{"formula": "orthorhombic HfMoSi", "sg": "Pnma", "case": "crystal structure from r2SCAN, cell edges b, a, c in order of increasing length", "xc": "PBEsol", "areal ballistic conductance for transport normal to the (001) plane [×10¹⁵ S/m²]": 0.369, "areal ballistic conductance for transport normal to the (100) plane [×10¹⁵ S/m²]": 0.385, "areal ballistic conductance for transport normal to the (010) plane [×10¹⁵ S/m²]": 0.341, "areal ballistic conductance for transport normal to the (110) plane [×10¹⁵ S/m²]": 0.360, "areal ballistic conductance for transport normal to the (101) plane [×10¹⁵ S/m²]": 0.376, "areal ballistic conductance for transport normal to the (011) plane [×10¹⁵ S/m²]": 0.342}
{"formula": "cubic ScRu3C", "sg": "Pm-3m", "xc": "RPBE", "remark": "not checked against measurements", "areal ballistic conductance for transport normal to the (001) plane [×10¹⁵ S/m²]": 0.636, "areal ballistic conductance for transport normal to the (110) plane [×10¹⁵ S/m²]": 0.576, "areal ballistic conductance for transport normal to the (111) plane [×10¹⁵ S/m²]": 0.583, "orientation-averaged ballistic conductance per unit area [×10¹⁵ S/m²]": 0.596}
{"formula": "Li3Pd", "sg": "Fm-3m", "case": "r2SCAN structure", "xc": "PBEsol", "areal ballistic conductance for transport normal to the (001) plane [×10¹⁵ S/m²]": 0.594, "areal ballistic conductance for transport normal to the (110) plane [×10¹⁵ S/m²]": 0.547, "areal ballistic conductance for transport normal to the (111) plane [×10¹⁵ S/m²]": 0.585}
{"formula": "C49 titanium disilicide", "sg": "Cmcm", "xc": "RPBE", "remark": "not checked against measurements", "areal ballistic conductance for transport normal to the (111) plane [×10¹⁵ S/m²]": 0.359, "orientation-averaged ballistic conductance per unit area [×10¹⁵ S/m²]": 0.318}
{"formula": "cubic La4Pb3", "sg": "I-43d", "case": "geometry optimized at the r²SCAN level", "xc": "r²SCAN", "remark": "its Fermi surface is small, so slight doping could change this greatly; it has a gap, or nearly one, in some functional, so may be no metal", "areal ballistic conductance for transport normal to the (001) plane [×10¹⁵ S/m²]": 0.0118, "areal ballistic conductance for transport normal to the (110) plane [×10¹⁵ S/m²]": 0.0108, "areal ballistic conductance for transport normal to the (111) plane [×10¹⁵ S/m²]": 0.0110}
{"formula": "Heusler LuPd2In", "case": "geometry optimized at the r²SCAN level", "xc": "PBEsol", "areal ballistic conductance for transport normal to the (001) plane [×10¹⁵ S/m²]": 0.700, "areal ballistic conductance for transport normal to the (110) plane [×10¹⁵ S/m²]": 0.748, "areal ballistic conductance for transport normal to the (111) plane [×10¹⁵ S/m²]": 0.791}
{"formula": "orthorhombic HfNiGe", "sg": "Pnma", "case": "crystal structure from r2SCAN, cell edges b, a, c in order of increasing length", "xc": "LAK", "areal ballistic conductance for transport normal to the (001) plane [×10¹⁵ S/m²]": 0.0542, "areal ballistic conductance for transport normal to the (100) plane [×10¹⁵ S/m²]": 0.0401, "areal ballistic conductance for transport normal to the (010) plane [×10¹⁵ S/m²]": 0.0733, "areal ballistic conductance for transport normal to the (110) plane [×10¹⁵ S/m²]": 0.0678, "areal ballistic conductance for transport normal to the (101) plane [×10¹⁵ S/m²]": 0.0512, "areal ballistic conductance for transport normal to the (011) plane [×10¹⁵ S/m²]": 0.0707}
{"formula": "orthorhombic NbRh", "sg": "Pmma", "case": "relaxed using the r2SCAN functional, b the shortest axis and a the longest", "xc": "r²SCAN", "areal ballistic conductance for transport normal to the (001) plane [×10¹⁵ S/m²]": 0.902, "areal ballistic conductance for transport normal to the (100) plane [×10¹⁵ S/m²]": 0.701, "areal ballistic conductance for transport normal to the (010) plane [×10¹⁵ S/m²]": 0.972, "areal ballistic conductance for transport normal to the (110) plane [×10¹⁵ S/m²]": 0.979, "areal ballistic conductance for transport normal to the (101) plane [×10¹⁵ S/m²]": 0.893, "areal ballistic conductance for transport normal to the (011) plane [×10¹⁵ S/m²]": 1.03}
{"formula": "orthorhombic chromium tetraboride", "sg": "Immm", "case": "structure optimized with r2SCAN, axes chosen so that c > b > a", "xc": "HSE06", "remark": "the lattice has imaginary phonons at 295 K in one or more functionals", "areal ballistic conductance for transport normal to the (001) plane [×10¹⁵ S/m²]": 0.157, "areal ballistic conductance for transport normal to the (100) plane [×10¹⁵ S/m²]": 0.0649, "areal ballistic conductance for transport normal to the (010) plane [×10¹⁵ S/m²]": 0.171, "areal ballistic conductance for transport normal to the (110) plane [×10¹⁵ S/m²]": 0.105, "areal ballistic conductance for transport normal to the (101) plane [×10¹⁵ S/m²]": 0.103, "areal ballistic conductance for transport normal to the (011) plane [×10¹⁵ S/m²]": 0.173}
{"formula": "B2 LuHg", "case": "geometry optimized at the r²SCAN level", "xc": "r2SCAN + SOC", "areal ballistic conductance for transport normal to the (001) plane [×10¹⁵ S/m²]": 0.508, "areal ballistic conductance for transport normal to the (110) plane [×10¹⁵ S/m²]": 0.601, "areal ballistic conductance for transport normal to the (111) plane [×10¹⁵ S/m²]": 0.642}
{"formula": "Cr3Si-type Nb3Pt", "case": "geometry optimized at the r²SCAN level", "xc": "PBEsol", "remark": "the lattice has imaginary phonons at 295 K in one or more functionals", "areal ballistic conductance for transport normal to the (001) plane [×10¹⁵ S/m²]": 0.518, "areal ballistic conductance for transport normal to the (110) plane [×10¹⁵ S/m²]": 0.550, "areal ballistic conductance for transport normal to the (111) plane [×10¹⁵ S/m²]": 0.561}
{"formula": "hexagonal LiPt", "sg": "P-6m2", "case": "geometry optimized at the r²SCAN level", "xc": "r²SCAN", "areal ballistic conductance for transport normal to the (0001) plane [×10¹⁵ S/m²]": 0.248, "areal ballistic conductance for transport normal to the (10-10) plane [×10¹⁵ S/m²]": 0.900, "areal ballistic conductance for transport normal to the (11-20) plane [×10¹⁵ S/m²]": 0.949, "areal ballistic conductance for transport normal to the (10-11) plane [×10¹⁵ S/m²]": 0.805}